Zr4TiTaN6 [Amm2] was studied in r2SCAN, where its distance from titanium to the furthest atom in its first coordination sphere equals 2.234 Å. PtS2F2 [C2/m] (at 4.5 GPa) was studied in rev-vdW-DF2, where its mean density of states in a window of roughly ±0.2 eV centred on E_F equals 0.439 states/eV per atom. Within HSE06, PtPd2Al [Fmmm] (remark: doubtful: it includes the strain energy of another functional's geometry) is found to have a formation enthalpy of -0.82 eV per atom. Lu3BiO6 [R-3] was studied in mBJ, where its calculated minimum direct band gap equals 3.760 eV.